| formula | symmetry | case | method | remark | result |
|---|---|---|---|---|---|
| clean (111)-oriented Cu$_2$O surface | - | surface Cu atom (bonded to O, and to C of the adsorbate; 0.5 Å below the adsorbate-free surface's top heavy atom) beside intact adsorbed hexafluoroacetylacetone (enol), adsorbate coverage of 0.81 per nm² | PBEsol ΔSCF on r²SCAN+rVV10 geometries | its lab check passed, but had no case like this; another termination may be more stable; the surface is metastable, as it has a lower form; includes a rearrangement of the slab; its calibration, in a metal, may not carry over; at best metastable, as a reacted form is lower; less sure for a transition metal in a compound | Cu 2p3/2 BE (vs. E$_{vac}$ of the adsorbate-free surface, one-point calibration to experiment) 937.82 eV |
| unfunctionalized RuAl(110) | - | ordered monolayer of the alkyne C6H10 (R-C≡CH → RCC* + ½ H2, R = butyl), molecular coverage 3.19 nm⁻², 2 per periodic cell | rev-vdW-DF2 | not checked against measurements; r2SCAN+rVV10's magnetism here may be an artefact | grafting energy per molecule from the vapour onto the ungrafted surface (favourable when negative) -2.42 eV; monolayer formation energy per unit area from the uncoated surface and the gas (negative if favourable) -7.7 eV/nm²; substrate work function before coating 4.95 eV |
| cubic BAs | #216 | point defect Ca$_\text{B}$ | DFT-r2SCAN | - | closest calcium–arsenic distance, charge state +1 2.44 Å; calcium displacement from the lattice site in the +1 charge state 0.94 Å; closest calcium–arsenic distance, charge state 0 2.47 Å; calcium displacement from the lattice site in the 0 charge state 0.92 Å; closest calcium–arsenic distance, charge state -1 2.45 Å; calcium displacement from the lattice site in the -1 charge state 0.85 Å |
| hydrogen-passivated (2×1) reconstruction of the germanium (001) surface, outside the reaction site | - | reaction SiH3CH3(g) → SiH3* + CH3* (dissociative adsorption; SiH3 goes to the Sn atom and CH3 to the Ge atom) at the two atoms of one dimer (bare Ge and bare Sn), 2.56 nm² simulation cell | r²SCAN+rVV10 | the saddle covers only part of the step | transition-state interatomic distance of the Si–Sn bond made in the reaction 3.50 Å; transition-state interatomic distance of the C–Ge bond made in the reaction 2.26 Å; TS bond length of the Si–C bond that is cleaved 2.28 Å; lower bound on the imaginary frequency of the transition state 270 cm-1 |
| acid-assisted hydrolytic rupture of the Si–Br bond in Si(SiH$_3$)$_3$–Br (a cluster mimicking halogen-etched silicon) by the H$_3$O⁺ ion in aqueous media | - | 3 extra explicit H2O, [etchant] = 1 M, associative pathway | ωB97M-V/SMD//B3LYP-D4 | this method missed its lab check; rough, as its top isn't a saddle; probably too high, as the hydronium must stay beside the bond | log10 of the per-bond transition state theory rate in s⁻¹ at 25 °C in 1 M etchant -1.8; Eyring log(k$_2$/M⁻¹ s⁻¹) per bond at 25 °C and infinite dilution -1.8 |
| bare (010) facet of the β polymorph of Ga$_2$O$_3$ | - | ordered monolayer of the sulfonic acid C12H26O3S (R-SO3H → RSO3* + H*, R = dodecyl, H* on a surface anion), molecular coverage 1.46 nm⁻², 1 per periodic cell | rev-vdW-DF2 | this kind of calculation missed its lab check; such changes were mostly too negative | coating-induced vacuum level shift without band bending -0.66 eV |
| dissociation of adsorbed SiH$_4$ into adsorbed SiH$_3$ and H on F-covered, Si-terminated tetragonal MoSi$_2$(112) (9.7 F nm⁻²) | - | periodic surface cell of 1.24 square nanometres | harmonic transition-state theory on r²SCAN+rVV10//rev-vdW-DF2 | the same calculation in rev-vdW-DF2 missed its lab check on clean surfaces' barriers; the surface itself rearranges; the barrier may be too high, as the path starts above the reactants' lowest state; the layer rearranges into a higher form than its reference, and a lower one may exist; may include a further rebuilding of the surface | log10(k$_1$/s⁻¹), forward step, T = 200 °C 1.0; log10(k$_1$/s⁻¹), forward step, T = 300 °C 2.9; log10(k$_1$/s⁻¹), forward step, T = 400 °C 4.2; log₁₀(k_−1/s⁻¹), reverse step, per site with θ = 1 for each reacting adsorbate, T = 300 °C 4.0 |
| amorphous Ga-Zn oxide (Ga:Zn = 1:2) | - | O atom (bonded to 1 Ga and 2 Zn; 3.15 Å from the defect) at an O vacancy with one H 3.9 Å away (charge -1; as H on metal; the missing O was bonded to 1 Ga and 3 Zn; the metals nearest to the vacant site are Zn at 1.5 Å, Zn at 1.6 Å, Zn at 1.8 Å, Zn at 2.0 Å and Zn at 3.3 Å) | LAK on r²SCAN geometries | such values missed their lab check; a learned potential made the glass; metals trap two of the electrons, and in HSE06 such forms are almost never as stable as charge +1; the sign means little, as η is near 1 | oxygen-17 quadrupolar coupling C_Q -4.02 MHz |
| Co diffusion along the coherent interface of Cu(111) with two sheets of h-BN | - | 1:1 lattice match, 0° rotation, strains of 0.7% and 0.7% in BN | RPBE+D4 | the same calculation in r2SCAN missed its lab check; an idealized interface; its electronic state is unsure; its dispersion energy is unsure | activation energy for migration of the Co interstitial or interstitialcy along [$\bar{1}$01] 0.48 eV; activation energy for migration of the Co interstitial or interstitialcy along [1$\bar{2}$1] 0.48 eV |
| the reaction AlH3Cl* → AlH3* + Cl* on Al-terminated Ni2Al3(10-11) | - | - | rev-vdW-DF2 | - | length of the breaking Al-Cl bond in the transition state 2.88 Å; imaginary frequency of the transition state (magnitude, rigid slab) 43 cm-1; net Bader charge of the adsorbate at the transition state -1.35 e; zero-point energy correction to the forward activation energy -0.04 eV |
| γ-InSe (R3m) with As on 2% of the Se sites (3.4×10²⁰ cm⁻³) | - | bulk layered crystal, periodic array of neutral dopants, site beside 3 In (in its layer's lower half, along z), at the undoped r2SCAN+rVV10 lattice, site symmetry 3m, no spin-orbit coupling | LAK on r²SCAN+rVV10 geometries | not checked against measurements; another form is close in energy, and other methods may prefer it | energy of the lowest VBM-derived level in the doped crystal relative to the undoped VBM -0.483 eV; spectral weight carried by the lowest component of the split valence band maximum 10 %; doping-induced shift of the second-lowest VBM-derived level 0.104 eV; spectral weight of the second-lowest sublevel of the split valence band edge 90 % |
| amorphous SiO2 with 4.1 F per nm² | - | etch step (*O)3SiF + HF(g) → (*O)2SiF2 + *OH (HF breaking the Si-O back bond), at the Si that starts bonded to F at 1.56, O at 1.61, O at 1.62 and O at 1.64 Å, whose 1.64 Å bond breaks, 1.45 nm² cell | r²SCAN+rVV10 | one patch of a glass that a learned potential made; one site of one small amorphous model; the surface is metastable, as it has a lower form | Si–F distance of the newly created bond at the product geometry 1.57 Å; O–H distance of the newly created bond at the product geometry 0.96 Å |
| unsupported (101) nanosheet comprising 8 cationic layers of orthorhombic Pca21-ZrO$_2$ | - | polar c axis, 1 O adsorbed as peroxide per 37 Å² cell on each surface | one-shot HSE06 on r²SCAN+rVV10 orbitals and geometries | not checked against measurements; includes the effect of the field from its faces' net charge; the bare film is only metastable; it may have no barrier to the lower form; only metastable | energy of the peroxide-bearing film minus that of the bare film and the O$_2$ consumed, per added O 0.085 eV |
| wurtzite ZnO with Mn on 33.3% of the cation sites | - | stress-free, one quasi-random Zn32Mn16O48 cell | r²SCAN+rVV10 | an electronic state is unsure | V per cation 24.37 Å^3; ratio of the c to the a lattice parameter 1.605; ⟨u⟩ 0.3806; total spin magnetic moment per cell, from a ferromagnetic starting configuration 80 μ_B |
| tetragonal SrTiO$_3$ | - | Mg$_\text{Ti}$–V$_\text{O}$, charge +1, spin 1/2, on the O site with 4 Sr and 2 Ti at a mean 2.49 Å, about C1 symmetry, nucleus: O with 2 Ti at 1.93 to 2.02 Å and 3 Sr at 2.65 to 2.85 Å, 2.85 Å from the atom with the most spin | r²SCAN on HSE06 geometries | this charge is never the stable one; some of the distortion may be the host's own | quadrupolar coupling constant χ of oxygen-17 -1.31 MHz; N↑ − N↓ in the atom's Voronoi cell 0.045 electrons |
| 0.8 O per nm² adsorbed on Ge(100)-(2×1) with both atoms of every dimer singly capped by Cl | - | removal of one surface atom as GeCl(g), in-plane supercell area: 1.28 nm2 | HSE06//r²SCAN+rVV10 | not checked against measurements; a rebuilt layer, which a real surface needn't reach; an upper bound | removal energy of the most easily removed site found, with surface species providing any ligands 4.02 eV |
| single Hf atom adsorbed at an A-type, square-microfaceted step of Ag(111) | - | - | transition-state theory on RPBE with r²SCAN+rVV10's prefactor | the same calculation in r2SCAN+rVV10 missed its lab check on barriers; the adatom is metastable, as it's lower once it enters or rearranges the surface; only a scale, as the barrier is under 3 kT | k$_{terrace}$ per path for hopping (T = 25 °C) 9.4e+10 s⁻¹; k$_{terrace}$ per path for hopping (T = 100 °C) 1.6e+11 s⁻¹; k$_{terrace}$ per path for hopping (T = 250 °C) 3e+11 s⁻¹; k$_{terrace}$ per path for hopping (T = 400 °C) 4.2e+11 s⁻¹ |
| (CH$_3$)$_3$CNH$_2$* → (CH$_3$)$_3$CNH* + H* on Mo(110) precovered with 2.7 CH$_2$CHCH$_2$/nm² | - | periodic surface cell of 1.12 square nanometres | rev-vdW-DF2 | this method missed its lab check on clean surfaces' barriers; the barrier may be too high, as the path starts above the reactants' lowest state | forward barrier E$_a$,fwd, referenced to the adsorbed reactant 0.86 eV; change in transition-state energy from the clean surface, with both energies relative to the gas 0.64 eV |
| non-crystalline In–Ga–Zn oxide with [In]:[Ga]:[Zn] = 1:3:2 | - | O atom (bonded to 1 In, 1 Ga and 1 Zn; 3.26 Å from the defect) at an O vacancy holding two H (charge 0; as two H on metals; the missing O was bonded to 2 Ga and 2 Zn; nearest metals Zn at 1.9 Å, Ga at 2.0 Å, Ga at 2.1 Å, Zn at 2.4 Å and Zn at 3.4 Å) | HSE06 on r²SCAN geometries | such values missed their lab check; a learned potential made the glass | oxygen-17 quadrupolar coupling C_Q 6.88 MHz |
| a-InGaZnO$_4$ cooled at a rate of 3 × 10¹² K/s | - | O atom (neighbours Ga at 1.77 Å (which has 3 O), Zn at 1.96 Å (4 O), In at 2.19 Å (5 O); 3.48 Å from the defect) at an O vacancy (charge +2; the missing O was bonded to 1 Ga and 2 Zn; nearest metals Zn at 2.2 Å, Ga at 2.7 Å, Zn at 2.8 Å, Zn at 3.0 Å and Ga at 3.5 Å), broadening = 1 eV, energy calibrated to expt. ZnO peak | r²SCAN with a full core hole | such values missed their lab check; a learned potential made the glass; includes a lasting rearrangement of the glass | O K-edge onset energy (σ = 0.25 Mb) 531.58 eV; O K-edge absorption centroid position in the 528–548 eV window 538.57 eV; location of the 1st of 5 maxima in the O K-edge absorption cross-section 533.0 eV; O K-edge absorption peak energy (2nd of 5 peaks) 535.1 eV; O K-edge absorption peak energy (3rd of 5 peaks) 537.3 eV; energy of the 4th of 5 peaks in the oxygen K-edge X-ray absorption spectrum 538.8 eV |
| amorphous gallium zinc oxide with an atomic Ga:Zn ratio of 2:1 | - | H atom (neighbours Ga at 1.57 Å (which has 4 O); nearest O at 2.52 and 2.59 Å) at interstitial H (charge -1; as H on metal; nearest metals Ga at 1.6 Å, Ga at 2.5 Å, Ga at 2.9 Å, Ga at 3.0 Å and Ga at 3.2 Å) | DFT-r2SCAN | such values missed their lab check, which had only other elements; a learned potential made the glass; usually not the lowest form at this charge | ²H NMR quadrupolar coupling parameter C_Q 0.068 MHz; asymmetry parameter of the nuclear quadrupole interaction 0.15 |
| Pd$_2$Si | #189 | interstitial Re diffusion | RPBE on r²SCAN geometries | not checked against measurements; a lower path may be missing | energy barrier for migration parallel to [001] 2.54 eV; dissolution energy of Re at the rate-limiting saddle point (reference: bulk rhenium) 4.80 eV; diffusion barrier between interstitial sites, excluding paths that rest on a host atom's site 2.45 eV |
| Si2N2O | Cmc21 | N on O's site next to N on O's site, charge +1, spin 1/2, about Cs symmetry, nucleus: N with 1 N at 1.37 Å and 2 Si at 1.84 Å, part of the defect and with the most spin | DFT-HSE06 | - | ¹⁴N HFC principal value A$_{ii}$ (lowest in magnitude) -3.85 MHz; intermediate-magnitude principal value of the ¹⁴N hyperfine tensor -4.33 MHz; ¹⁴N HFC tensor principal value of greatest magnitude 76.3 MHz; core polarisation term of the ¹⁴N isotropic HFCC -26.6 MHz |
| amorphous In-Ga-Zn oxide (In:Ga:Zn = 2:3:1) | - | O atom (bonded to 1 In and 3 Ga; 2.90 Å from the defect) at an O vacancy with one H 2.9 Å away (charge -1; as H on metal; the missing O was bonded to 1 In and 2 Ga; the metals nearest to the vacant site are Ga at 1.4 Å, Ga at 1.6 Å, In at 2.2 Å, Ga at 2.8 Å and Ga at 3.5 Å) | DFT-r2SCAN | such values missed their lab check; a learned potential made the glass; metals trap two of the electrons, and in HSE06 such forms are almost never as stable as charge +1 | oxygen-17 quadrupolar coupling C_Q 3.36 MHz; asymmetry parameter of the nuclear quadrupole interaction 0.78 |